DFT results

Within HISS, the (101) Ta₂WSi₂ surface (P4/mbm, #127) (12.4 Å film) is found to have a vacuum work function of 4.06 eV.

A two-dimensional crystal of VTe₄ (P4/nbm, #125) (2 layers) was studied in TM, where its vacuum work function equals 4.91 eV.

the (110) CaAuBi surface (F-43m, #216) (19.4 Å film) was studied in DFT-PBEsol, where its vacuum work function equals 3.49 eV.

Within r2SCAN+rVV10, the (10-10) surface of SrAu6Si (R-3m) (9.7 Å film) is found to have a vacuum work function of 4.29 eV.

Within DFT (LDA), a two-dimensional crystal of TiV₂Se₆ (C2/m, #12) (1 layer) is found to have a vacuum work function of 5.42 eV.

Within r2SCAN+rVV10, a two-dimensional crystal of Zr₂WTiTe₈ (C2/m, #12) (1 layer) is found to have a vacuum work function of 4.84 eV.

The (110) surface of ScTi4Ir5 (P4/mmm) (8.3 Å film) was studied in DFT-HSE06, where its vacuum work function equals 4.44 eV.

A (11-20) surface slab of Sc₄PdZnGa₂ (about 9 Å thick ({110} on the underlying cubic axes), with Sn for the outermost Ga) was studied in DFT-HSE06 (remark: doubtful: this k-mesh is coarse for a metal), where its vacuum work function equals 4.11 eV.